Formula; Symmetry; Case; Method; Remark; Result
amorphous In-Ga-Zn oxide (In:Ga:Zn = 10:1:1); -; "O atom (bonded to 3 In; 3.37 Å from the defect) at interstitial H (charge -1; as a hydroxyl; nearest metals In at 2.4 Å, In at 2.7 Å, In at 2.8 Å, Ga at 2.9 Å and In at 3.4 Å)"; HSE06 on r2SCAN geometries; "such values missed their lab check; a learned potential made the glass; the structure isn't a minimum in HSE06; it may ionize in a larger cell; metals trap two of the electrons, and in HSE06 such forms are almost never as stable as charge +1; includes a lasting rearrangement of the glass; the sign means little, as η is near 1"; ¹⁷O NMR quadrupolar coupling parameter C_Q 3.48 MHz
amorphous In-Ga-Zn oxide (In:Ga:Zn = 1:1:2); -; "O atom (of a hydroxyl; neighbours In at 2.18 Å (which has 6 O), In at 2.19 Å (6 O); H at 0.970 Å; 0.97 Å from the defect) at interstitial H (charge +1; as a hydroxyl; nearest metals In at 2.7 Å, In at 2.8 Å, Zn at 2.9 Å, Zn at 2.9 Å and Ga at 3.1 Å), 1 eV broadening, energy scale calibrated to ZnO's measured peak"; r2SCAN with a full core hole; "not checked against measurements; a learned potential made the glass"; "σ_peak (O K-edge absorption, 1st of 3 peaks) 1.21 Mb; O K-edge XANES peak height (absolute cross section, 2nd of 3 peaks) 0.97 Mb; absolute height of the 3rd of 3 oxygen K-edge absorption peaks 0.49 Mb"
non-crystalline Ga2O3; -; "O atom (bonded to 3 Ga; 3.29 Å from the defect) at an O vacancy (charge +2; the missing O was bonded to 3 Ga; nearest metals Ga at 2.0 Å, Ga at 2.2 Å, Ga at 2.6 Å, Ga at 3.1 Å and Ga at 3.4 Å)"; LAK on r2SCAN geometries; "such values missed their lab check; a learned potential made the glass"; ¹⁷O NMR quadrupolar coupling parameter C_Q 4.54 MHz
rhombohedral LaAlO3; R-3c; Ni on Al's site, net spin 1 μB at charge 0 and 2 μB at charge -1; HISS; -; "total mass-weighted distortion ΔQ (0/-1) 2.21 amu^½ Å; max. atomic displacement, 0/-1 0.14 Å"